Simulation summary

r2SCAN+rVV10 predicts that an antipolar Pbca Hf0.5Zr0.5O2 (100) slab in vacuum (6 cation layers) (cations ordered in alternating Hf and Zr planes, 1 HCl added to each face of the 27 Å² surface cell, Miller indices for a 10.0 × 5.2 × 5.1 Å cell) (remark: the same calculation in HSE06 missed its lab check; sensitive to the arrangement of H; the k-mesh can miss a band edge) has an ionization energy (IE) from the bulk VBM to the mean vacuum level of the two faces of 8.37 eV.
r2SCAN+rVV10 gives a free-standing (111) slab of polar orthorhombic (Pca21) HfO2 with 10 cation layers (polar axis ∥ c, adsorbate-free) (remark: the same calculation in HSE06 missed its lab check; the k-mesh can miss a band edge) a depth of the bulk valence band maximum below the vacuum level of the positive polar face of 5.07 eV and an ionisation energy I from bulk Ev at the surface with negative bound charge of 9.74 eV.
r2SCAN+rVV10 predicts that an isolated slab with 6 metal-atom layers built from bulk P42/nmc ZrO2 in the (101) orientation (indexed on a 3.6 × 3.6 × 5.2 Å cell, bare, doped with 1 N for O and 1 F for O per 45 Å² cell, dopants in the middle layers) (remark: not checked against measurements; the k-mesh can miss a band edge) has a surface ionization potential on the side where the vacuum level lies higher of 7.15 eV, a lower of the two faces' vacuum levels minus the valence band edge energy of 6.96 eV, an electron affinity (E_vac − EC), higher-E_vac face of 3.01 eV, an electron affinity (E_vac − EC), lower-E_vac surface of 2.81 eV and a calculated band gap (counting any surface states) of 4.14 eV.